According to ωB97X-D3(BJ), the bimolecular gas-phase exchange WO2(C2H5)Cl + Zn(C2H5)2 → WO2(C2H5)2 + Zn(C2H5)Cl has a W-C distance (new bond in the first product) of 2.11 Å, a W-C Mayer bond order (new bond in the first product) of 1.00, a Hirshfeld charge on the W in the first product of 0.77 e, a Zn-Cl distance (new bond in the second product) of 2.11 Å, a Zn-Cl Mayer bond order (new bond in the second product) of 1.02 and a Hirshfeld charge on the Zn in the second product of 0.50 e.
According to r²SCAN+rVV10, a short-circuited Al(110)/ZrO2(001)/Al(110) capacitor with a polar Pca2_1 film (8 cation planes thick, fcc Al strained to fit the film, abrupt single-domain model, polarization counted from cubic fluorite, polarized from bottom to top, with one O moved from the film's outermost layer into the electrode at the bottom interface, one per 80 Å², neutral cell, planes counted from the interface that the polarization points away from) (remark: not checked against measurements; the electrode is strained by up to 6.5%; an electrode reconstructed) has a density of states at the Fermi level in cation plane 1 of 0.12 per eV per cation, a density of states at the Fermi level in cation plane 2 of 0.0069 per eV per cation, a density of states at the Fermi level in cation plane 3 of 0.00086 per eV per cation, a density of states at the Fermi level in cation plane 4 of 0.00013 per eV per cation, a density of states at the Fermi level in cation plane 5 of 0.00017 per eV per cation and a density of states at the Fermi level in cation plane 6 of 0.0024 per eV per cation.
At the RPBE on r²SCAN geometries level, one impact of a neutral 25 eV Ar atom on clean Al(111) (incidence: normal, aim offset: 0.1 Å from the highest Al, impact parameters: 0.10 Å (Al, top) and 1.54 Å (Al, 2.5 Å below top), slab: 0 K) (remark: not checked against measurements; one trajectory, not a mean) shows a lasting energy change (of the relaxed slab and whatever left it, at rest, over the untouched slab and the free projectile) of 2.21 eV.
According to optB86b-vdW on r²SCAN geometries, dissolved Ti in Ag in Fm-3m (remark: the same calculation in r2SCAN missed its lab check on differences between solutes) has an equilibrium activation energy of diffusion by vacancies, from its most stable site of 1.83 eV.
According to r²SCAN on r²SCAN+rVV10 geometries, a surface Hf atom (bonded to 4 F and O, and to O and C of the adsorbate; 0.2 Å below the adsorbate-free surface's top heavy atom) beside intact adsorbed AlMe2(OiPr) on monoclinic HfO2 (-111) surface after fluorination (18.3 × 10¹⁴ F atoms/cm²) (at a coverage of 0.76/nm²) (remark: the surface is metastable, as it has a lower form; a bond of the surface opens) has a Bader charge of Hf (ground state) of 2.73 e.
According to HSE06, an O vacancy near the amorphous SiO2/β-Ga2O3(-201) interface (6.1 Å into β-Ga2O3 from interface 2, site bonded to 4 Ga) (remark: one site in one model; this method missed its lab check) has an isotropic Ga-69 hyperfine coupling of the atom with the most spin (charge state +1) of 2719.9 MHz.
According to r²SCAN ΔSCF on r²SCAN+rVV10 geometries, a surface O atom (bonded to Zn, and to Ti of the adsorbate; 0.1 Å above the adsorbate-free surface's top heavy atom) beside the adsorbed product of the step O-H* + Ti(OiPr)4 → O-Ti(OiPr)3* + iPrOH on hydroxylated wurtzite ZnO(10-10) with 3.0 on-top OH, 3.0 μ-OH and 3.0 H2O per square nanometre (at a coverage of 0.75/nm²) (remark: its lab check passed, but had no case like this; the product may have lower forms) has a core-level O 1s binding energy (from the vacuum level of the adsorbate-free surface, calibrated to one measured line) of 534.57 eV, a core-level O 1s binding-energy shift (relative to the substrate's own line) of -0.39 eV, an initial-state part of the O 1s shift (relative to the substrate's own line) of -0.66 eV and a final-state (screening) part of the O 1s shift (relative to the substrate's own line) of 0.27 eV.
According to PBEsol, the band of the twist of GeH2 bonded to two Ge (one mode per cell) at the reacting site after the step Ge2H6(g) → Ge2H5* + H* (at the two atoms of one dimer (bare Ge and bare Ge)) on clean, 2×1-reconstructed (001) face of silicon (2.4 nm² per periodic cell) (remark: not checked against measurements; the product may have lower forms; rough, from few k-points) has an infrared intensity (per cell, summed over both in-plane directions) of 15 km/mol.
At the HSE06 ΔSCF level, an O atom (bonded to 2 Si at 1.62 to 1.65 Å with an angle of 146°; 3.3 Å from the defect's centre; 0.7 Å into the amorphous SiO2 from the interface) at a Si dangling bond (backed by two Si and one Ge) with added F (charge 0; 0.3 Å into the Si0.75Ge0.25 from the interface) in a stack of SiO2 on Si0.75Ge0.25(110) strained to Si (remark: atoms' shifts narrowly missed their lab check; one small model of the interface) shows a core-level O 1s binding-energy shift (relative to the mean line inside the amorphous SiO2 without the defect) of -1.01 eV.
At the RPBE//rev-vdW-DF2 level, SiH3CH3 adsorbed on Ni/Si-terminated NiSi(111) precovered with 1.9 (EtCp) per nm² (1.54 nm² cell) (remark: the same calculation in rev-vdW-DF2 missed its lab check on clean surfaces; the clean surface's cell may differ in width; it binds differently on the clean surface) shows a change in adsorption energy from the clean surface (positive if weaker) of 0.28 eV.
At the PBEsol with a finer k-mesh on r²SCAN+rVV10 geometries level, a shorted capacitor of polar (Pca21) HfO2 (111) between Ru(0001) electrodes (6 cation planes thick, hcp Ru strained to fit the film, abrupt single-domain model, polarization counted from cubic fluorite, with 1 O added for each outermost cation at its top interface, polarized toward the top interface) (remark: the same calculation in HSE06 missed its lab check) shows an electron barrier (interface that the polarization points away from) of 1.88 eV, an electron barrier (interface that the polarization points toward) of 2.65 eV, a hole barrier (interface that the polarization points away from) of 2.50 eV and a hole barrier (interface that the polarization points toward) of 1.74 eV.
At the r²SCAN+rVV10 level, a surface Ta atom (bonded to 5 O, and to O of the adsorbate; 3.8 Å below the adsorbate-free surface's top heavy atom) beside intact adsorbed MeOH on amorphous Ta2O5 with a surface OH density of 4.7 nm⁻² (at a coverage of 0.79/nm²) (remark: one small patch, and a learned potential made the glass; the surface is metastable, as it has a lower form) shows a shortest bond length Ta-O of 1.86 Å, a longest bond length Ta-O of 2.00 Å and a bond length Ta-O (to the adsorbate) of 2.32 Å.
According to r²SCAN+rVV10, the ligand transfer F* + SnCl4 → Cl* + SnFCl3, which hands Cl to a top Sc atom (originally bonded to 5 F) on ScF3(100) at its fivefold site (1.62 nm² slab cell) (remark: not checked against measurements) has an adsorption energy before reaction (negative if bound) of -1.67 eV and a reaction energy (from the separated reactants to the separated products) of 0.36 eV.
According to rev-vdW-DF2, a single Cu atom adsorbed on monolayer 1T-ZrS2 (remark: the same calculation in r2SCAN+rVV10 missed its lab check on metal adatoms) has an adsorption energy from the free atom (negative if bound) of -2.920 eV.
According to r²SCAN+rVV10 on rev-vdW-DF2 geometries, an ordered monolayer of the carboxylic acid C13H26O2 (R-COOH → RCOO* + H*, R = dodecyl, H* on a surface anion) on ZrO2(001) (monoclinic, clean surface) (2.48 molecules/nm², 2 per cell) (remark: this kind of calculation missed its lab check; such changes were mostly too negative; the surface may rebuild to a lower form; includes a rearrangement of the surface) has a change in work function on coating (the step in the vacuum level, with no band bending) of -1.23 eV.
According to ωB97M-V/SMD//B3LYP-D4, the aqueous cleavage of the Sn-O bond of Sn(OH)3-OGa(OH)2(H2O) (a cluster model of an oxide of In, Ga, Zn or Sn, such as IGZO or ITO) by water (3 further explicit waters, in pure water, hydrolysis) (remark: this method missed its lab check; the metal has fewer neighbors than in many solids, so may react far more easily than its film; the metal may hold too few waters; ωB97M-V's barriers on metals are below measured ones; forms with a further bridge, which can be much lower, were left out) has a gas-phase electronic part of the Gibbs energy barrier at 25 °C of 17.3 kJ/mol, a continuum solvation part of the Gibbs energy barrier at 25 °C of 37.1 kJ/mol, a zero-point part of the Gibbs energy barrier at 25 °C of -0.5 kJ/mol and an entropic (-TΔS) part of the Gibbs energy barrier at 25 °C of 2.2 kJ/mol.
At the r2SCAN level, C on Si's site next to a vacancy of N in β-Si3N4 in P63/m (on the N site with 3 Si neighbours at a mean 1.74 Å, net spin 0 μB at charge -1 and 1 μB at charge -2, in a metastable form at charge -1) shows a mass-weighted displacement ΔQ between the charge states (-1/-2) of 0.99 amu^½ Å and a largest displacement of an atom between the charge states (-1/-2) of 0.11 Å.
At the r2SCAN level, a Zn atom (bonded to 4 O; 3.02 Å from the defect) at interstitial H (charge +1; as a hydroxyl; nearest metals Zn at 2.5 Å, Ga at 2.7 Å, In at 2.8 Å, Zn at 3.0 Å and Zn at 3.1 Å) in amorphous In-Ga-Zn oxide (In:Ga:Zn = 1:3:6) (remark: such values missed their lab check; a learned potential made the glass; the sign means little, as η is near 1) shows a quadrupole coupling C_Q of ⁶⁷Zn of -14.6 MHz and a field-gradient asymmetry η of 0.94.
According to PBE0-D3(BJ)//ωB97X-D3(BJ), the gas-phase silylation Co(Me-amd)2 + SiH4 → Co(Me-amd)(SiH3) + HMe-amd (HMe-amd: N,N'-dimethylacetamidine, Me-amd: N,N'-dimethylacetamidinate) (remark: not checked against measurements) has a reaction enthalpy at 298 K of 106.4 kJ/mol.
At the PBE0-D3(BJ) on r²SCAN+rVV10 geometries level, the reaction Ge-Ge + CH3OH → Ge-OCH3 + H-Ge of one molecule with one Ge-Ge bond in GeSe with an amorphous structure (one bond selected for low TS energy, r = 2.55 Å, CN(attacked Ge) = 1 Se + 3 Ge, CN(leaving Ge) = 3 Se + 1 Ge, angles to the bond at the leaving atom 110°, 110° and 127°) (remark: the same calculation in r2SCAN+rVV10 missed its lab check on reaction energies; a learned potential made the glass; other bonds change too) shows a reaction energy (from the free gas and the empty glass, negative if favourable) of 0.87 eV.
According to PBEsol on r²SCAN+rVV10 geometries, a free-standing La2O3 (0001) thin film of 6 cation layers (hexagonal, P-3m1) (Miller indices for a 3.9 × 3.9 × 6.1 Å cell, 2×2 supercell, unpassivated, 2 Sr_La + 1 V_O per 53 Å² cell, dopants in the subsurface cation layer) (remark: the same calculation in r2SCAN+rVV10 missed its lab check) has a segregation energy from the film's middle (negative if favorable) of 0.004 eV per Sr.
According to rev-vdW-DF2, the reaction CH2C(O)CCHC* + O* → CHC(O)CCHC* + OH* on Ir(100) (remark: this method missed its lab check; a lower path, on which other bonds change too, may exist) has an activation barrier from the separately adsorbed reactants of 1.12 eV.
At the LAK on r²SCAN geometries level, an In atom (bonded to 6 O; 3.28 Å from the defect) at interstitial H (charge +1; as a hydroxyl; nearest metals Zn at 2.3 Å, Zn at 2.3 Å, In at 2.5 Å, In at 2.6 Å and In at 2.7 Å) in amorphous In-Zn mixed oxide with a molar In-to-Zn ratio of 5:1 (remark: such values missed their lab check, which had only other elements; a learned potential made the glass) shows a quadrupole coupling C_Q of ¹¹⁵In of -147 MHz.
According to RPBE on rescaled r²SCAN geometries, migration of the phosphorus interstitial in NbSi2 in No. 180 (P kicks out Si and takes its lattice site en route) (remark: not checked against measurements) has a migration barrier for diffusion along [001] (without zero-point energy) of 0.65 eV and a migration barrier for diffusion along [001] (with zero-point energy from r2SCAN) of 0.63 eV.
According to LAK on r²SCAN geometries, a Zn atom (bonded to 4 O; 4.00 Å from the defect) at an O vacancy holding one H (charge +1; as H on metal; the missing O was bonded to 4 Zn; nearest metals Zn at 1.9 Å, Zn at 2.0 Å, Zn at 2.1 Å, Zn at 3.1 Å and Zn at 3.1 Å) in amorphous In-Zn mixed oxide with a molar In-to-Zn ratio of 1:5 (remark: such values missed their lab check; a learned potential made the glass) has a quadrupole coupling C_Q of ⁶⁷Zn of 22.9 MHz.
According to r2SCAN, Ge solute at the (10-13)[1-210] symmetrical tilt grain boundary in hcp Ru (areal solute density 1/0.67 nm⁻²) (remark: this method missed its lab check) has a segregation energy from a substitutional site in bulk Ru (negative if bound) (most stable site) of -0.77 eV.
At the PBEsol level, molybdenum substituted for aluminum at the coincidence interface of NiAl(110) and oxygen-terminated alpha-quartz SiO2(0001) (one solute per 1.74 nm² of interface, lattice-matched at 15:8 surface cells with a 30° twist, mismatch strain of 2.9% and 0.8% taken up by SiO2) (remark: the same calculation in r2SCAN missed its lab check; an idealized interface, with no sites tried inside the SiO2; the partner has distorted; the conductor would break within itself first; the fracture surfaces are metastable; the bare oxygen-rich face may have a lower form) shows a Rice-Wang change in the work of separation per solute atom (negative if embrittling) (solute on the NiAl fracture surface) of 0.05 eV.
At the PBEsol on HSE06 geometries level, a technetium-on-gallium substitution in monoclinic Ga2O3 (charge +2, spin 1, on the Ga site with 6 O at a mean 2.00 Å, about C1 symmetry, nucleus: Ga with 4 O at 1.82 to 1.87 Å, 3.39 Å from the atom with the most spin) (remark: the isotropic part lacks core polarization) shows an isotropic ⁶⁹Ga hyperfine coupling a of 30.7 MHz and an axial ⁶⁹Ga hyperfine coupling b (A∥ = a + 2b) of 2.28 MHz.
According to r²SCAN+rVV10 on rev-vdW-DF2 geometries, an ordered monolayer of the carboxylic acid C7HF5O2 (R-COOH → RCOO* + ½ H2, R = pentafluorophenyl) on bare Rh(111) (3.22 molecules per nm², 2 per cell) (remark: not checked against measurements) has a reaction energy per molecule (from the uncoated surface and the gas, negative if favourable) of -1.58 eV and a work function of the uncoated surface of 5.24 eV.
According to HSE06 ΔSCF on r²SCAN geometries, a Ga atom (with a share of the trapped electrons; neighbours O at 1.89, 1.94 and 1.95 Å; nearest metal Ga at 2.49 Å; 2.39 Å from the defect) at interstitial H (charge -1; as a hydroxyl; nearest metals Ga at 2.4 Å, Ga at 2.5 Å, Ga at 2.6 Å, Ga at 2.6 Å and Ga at 2.9 Å) in amorphous Ga-Zn mixed oxide with a molar Ga-to-Zn ratio of 5:1 (remark: not checked against measurements; a learned potential made the glass; metals trap two of the electrons; includes a lasting rearrangement of the glass; without the cell's charged background, about 0.2 eV higher per unit of positive charge) has a core-level Ga 2p binding-energy shift (relative to its element's mean in the defect-free film) of -0.16 eV.
According to optB88-vdW//rev-vdW-DF2, the reaction Mo(CH2CHCH2)Cp(CO)2* → MoCp(CO)2* + CH2CHCH2* on Mo(111) (remark: the same calculation in rev-vdW-DF2 missed its lab check; the barrier may be far too high, as the path may not begin at the reactant's lowest pose) has an activation barrier from the adsorbed reactant of 1.19 eV.
According to rev-vdW-DF2, a vertically stacked bilayer of PtSSe over HfS2 (PtSSe ordered Se-Pt-S from below) in AbC BcA stacking (stacking listed bottom to top, anions in uppercase, layers strained to a common in-plane lattice constant) (remark: not checked against measurements) has an electrostatic potential step (vacuum above minus below) of -673.6 mV, an interlayer shear mode of rigid layers of 12.2 cm-1 and an interlayer breathing mode of rigid layers of 28.5 cm-1.